First-principles data

[r²SCAN] 4H-SiC (P63mc), Pt on C's site, 4H polytype, quasi-cubic (k) C site, charge +2: on-site spring constant k_min of platinum in the most compliant direction = 20.9 eV/Å², on-site force constant of Pt along the intermediate principal axis = 20.9 eV/Å², on-site force constant of Pt along the stiffest direction = 22.6 eV/Å²
[r²SCAN] β-Ga2O3, Pt replacing Ga (PtGa), octahedral Ga site, charge +1: on-site spring constant k_min of platinum in the most compliant direction = 39.6 eV/Å², on-site force constant of Pt along the intermediate principal axis = 47.8 eV/Å², on-site force constant of Pt along the stiffest direction = 50.8 eV/Å²
[HSE06] cubic C (Fd-3m), substitutional Pt impurity (PtC), charge +1, 1 unpaired electron (remark: rough, as its electronic state depends on the k-points; the force constants are rough): on-site spring constant k_min of platinum in the most compliant direction = 47.0 eV/Å², on-site force constant of Pt along the intermediate principal axis = 47.0 eV/Å², on-site force constant of Pt along the stiffest direction = 51.4 eV/Å²